Calculated properties

Task: estimate the DFT (r2SCAN) result for the AuBa (2 1 0) surface (Pnma, orthorhombic).
Answer: WF 2.37 eV

Q: What does DFT (r2SCAN) give for the (101) surface of CeRhGa (Pnma)?
A: The WF is 2.55 eV.

Q: What does DFT (r2SCAN) give for the Ti4GeC3 (10-12) surface (P63/mmc, hexagonal)?
A: The WF is 3.53 eV.

Task: estimate the DFT (r2SCAN) result for the (110) surface of Ag3Sn2Ge3P6 (I-43m).
Answer: WF 4.87 eV

Q: What does DFT (r2SCAN) give for the Ir3ZrMg2 (11-22) surface (P-3m1, trigonal)?
A: The WF is 3.90 eV.

Q: What does DFT (r2SCAN) give for the (001) surface of TbMn2Ge2 (I4/mmm)?
A: The WF is 3.12 eV.

Task: estimate the DFT (r2SCAN) result for the Ga2Ir3La (11-21) surface (P6/mmm, hexagonal).
Answer: WF 4.31 eV

Task: estimate the DFT (r2SCAN) result for the MnSb3 (1 1 1) surface (Im-3, cubic).
Answer: WF 4.39 eV